Calculated properties

compound	space group	system	method	remark	result
the aqueous cleavage of the Ge-Ge bond of GeH(SiH3)2-GeH3 (a cluster model of SiGe) by water	-	3 further explicit waters, in pure water, direct path with no adduct	LC-ωPBE-D3(BJ)/SMD//B3LYP-D4	this method missed its lab check; in ωB97M-V/SMD it lies below a neighboring minimum, so is no barrier from that side	Gibbs energy of the second transition state relative to the separated reactants (H transfer, 25 °C) 168.5 kJ/mol
gas-phase reaction AlMe2Cl(thf) → AlMe2Cl + THF	-	thf: tetrahydrofuran	a collision-limit estimate on CCSD(T)//PBE0-D3(BJ)	not checked against measurements	log10 of an upper bound on the high-pressure rate constant in s⁻¹ (200 °C) 6.1; log10 of an upper bound on the high-pressure rate constant in s⁻¹ (300 °C) 8.3; log10 of an upper bound on the high-pressure rate constant in s⁻¹ (400 °C) 9.8
intermediate in the aqueous cleavage of the Ge-Ge bond of GeH2(OH)-GeH3 (a cluster model of germanium) by HF2⁻	-	3 further explicit waters, etchant at 1 mol/L, direct path with no adduct; at this point: with the bond broken and a new group on the center	ωB97M-V/SMD//B3LYP-D4	-	Ge-Ge Wiberg bond order (bond to the leaving group) 0.04; intrinsic atomic orbital charge on the central Ge 1.23 e; intrinsic atomic orbital charge on the leaving Ge -0.38 e; Ge-F Wiberg bond order (new bond) 0.59
NH2 adsorbed on Si(100)-(2×1), with one NH2 and one H on each dimer, and every NH2 on the same side of the row	-	coverage 0.85 per nm², intact	ωB97M-V//r2SCAN+rVV10	not checked against measurements; at best metastable, as a reacted form is lower in r2SCAN+rVV10; a bond of the surface opens	adsorption energy (negative if bound) -1.84 eV
isolated Be⁰–Mg⁰ atom pair	-	lowest electronic state found, the interaction energy over the bare nuclei's repulsion	scalar-relativistic r2SCAN	not checked against measurements	screening function (0.25 Å apart) 0.283; screening function (0.3 Å apart) 0.243; screening function (0.35 Å apart) 0.210; screening function (0.4 Å apart) 0.178; screening function (0.45 Å apart) 0.150; screening function (0.5 Å apart) 0.126
monoclinic ZrO2	P21/c, No. 14	Al substituting for Zr (AlZr), charge +1, spin 1, about C1 symmetry	r2SCAN on HSE06 geometries	a lower, rearranged state exists	net spin on all the Al atoms -0.01 electrons; net spin on all the O atoms 2.08 electrons; net spin on all the Zr atoms -0.07 electrons
the reaction Ru(OH)* → Ru* + OH* on Ru(0001)	-	-	RPBE//rev-vdW-DF2	this method puts whole depositions too far uphill	reaction energy (each species adsorbed separately) 0.65 eV
gas-phase oxidative addition RhCp + HI → RhHCpI	-	-	ωB97X-D3(BJ)	-	reaction entropy at 298 K and 1 bar -139.2 J/(mol K); zero-point contribution to the reaction enthalpy 12.5 kJ/mol
gaseous V(OH)4⁻	-	triplet, anion of: tetrahydroxovanadium	ωB97X-D3(BJ)	-	V-O distance (center to ligand) 1.902 Å; smallest O-V-O angle 104 degrees; largest O-V-O angle 121 degrees
4H-SiC	-	Gd substituting for Si (GdSi), 4H polytype, quasi-cubic (k) Si site, charge -1, no free-carrier scattering, averaged over directions	PBEsol (partly with r2SCAN force constants) + T-matrix and Boltzmann transport	the same calculation in r2SCAN missed its lab check on dopants that give free carriers; the defect's scattering is probably a little low; rough, as it's largely extrapolated to long waves; from a small supercell, whose images affect the defect strongly	lattice thermal conductivity at 300 K (1e21 defects/cm³) 34.7 W/(m K)
tetragonal LaIrGe (lanthanum iridium germanide)	I41md, No. 109	r2SCAN structure	LAK + Boltzmann transport with a constant mean free path	the same calculation in r2SCAN missed its lab check	apparent carrier density from the size of the mean Hall coefficient at 295 K 2.01 ×10²² cm⁻³; Hall mobility at 295 K per nm of mean free path 0.878 cm²/(V s)
gaseous SiF3(OAc)	-	name: (acetato)trifluorosilane	ωB97X-D3(BJ)	-	largest F-Si-O angle 158 degrees; O-Si-O angle 52 degrees
thermal ALD of Al3Sc on Al/Sc-terminated Al3Sc(111) from ScCp2Cl, then Al(N(CH3)2)3, then H2	-	doses: 10 Pa for 2 s then 100 Pa for 10 s then 100 Pa for 10 s, with 5 s purges	a mean-field microkinetic model on r2SCAN+rVV10//rev-vdW-DF2 (worse than guessing on published processes)	this model missed its lab check; the model has no sink for the precursor's carbon, so any that stays limits growth; saturation is unsure, as dense layers rebuild the surface; no growth of Al3Sc, with solid ScN favoured; that may be false, as this functional puts deposition too far uphill; not yet steady	net Al growth per cycle (400 °C) 0.00 atoms/nm²; net Sc growth per cycle (400 °C) 0.044 atoms/nm²
an adatom of Hf on free-standing monolayer 2H-MoTe2	-	-	HSE06 hybrid DFT	the same atoms are lower as another defect; such sites, shapes and spins missed their lab check	net spin moment (charge +2) 2 μB; distance from the Hf atom to its nearest neighbour, Te (charge +2) 2.75 Å; height of the Hf atom above the sheet's outer atomic plane (charge +2) 1.72 Å; Bader charge of the Hf atom (charge +2) 1.26 e; net spin moment (charge +1) 3 μB; distance from the Hf atom to its nearest neighbour, Te (charge +1) 2.83 Å
gaseous GeH2Me	-	name: dihydrido(methyl)germanium	CCSD(T)//ωB97X-D3(BJ)	not checked against measurements	vertical ionization energy 8.16 eV; adiabatic ionization energy 7.32 eV; vertical electron affinity 0.79 eV; adiabatic electron affinity 1.41 eV; anion vertical detachment energy 1.95 eV
amorphous In-Zn oxide (In:Zn = 1:2)	-	O atom (bonded to 1 In and 3 Zn; 2.88 Å from the defect) at an O vacancy (charge +2; the missing O was bonded to 1 In and 3 Zn; nearest metals Zn at 2.0 Å, Zn at 2.2 Å, In at 2.4 Å, Zn at 2.7 Å and Zn at 3.3 Å)	r2SCAN meta-GGA	not checked against measurements; a learned potential made the glass; includes a lasting rearrangement of the glass; without the cell's charged background, about 0.2 eV higher per unit of positive charge; with the core hole its sign may differ	initial-state O 1s binding-energy shift (relative to its element's mean in the defect-free film) 0.05 eV; initial-state O 1s binding-energy shift (relative to the same atom without the defect) 0.03 eV